DFT results

- elemental silicon [Fd$\bar{3}$m], cleavage along a (111) plane doped with Al at Si sites, 1.95 Al per nm² or 1 per 4 primitive cells of the plane, neutral cell, cut between atomic planes 2.36 Å apart: r2SCAN (remark: not checked against measurements) change in work of separation per Al solute atom vs. the undoped crystal, without surface relaxation -0.51 eV, peak tensile stress in unrelaxed cleavage 21.0 GPa, relative shift of the maximum traction from the pure-crystal value -5.5 %
- Rh [Fm-3m], cleavage through a sheet of Al on Rh sites in the (111) plane, 4.0 Al per nm² or 1 per 4 primitive cells of the plane, neutral cell, cut between atomic planes 2.19 Å apart: PBEsol on rescaled r2SCAN geometries (remark: not checked against measurements) change in work of separation per Al solute atom vs. the undoped crystal, without surface relaxation -0.15 eV, σ$_{max}$ of the rigid traction–separation curve (estimated at the r²SCAN peak position) 36.4 GPa, relative change in maximum cleavage stress with respect to the pristine crystal, estimated at the separation where the r²SCAN traction peaks -3.8 %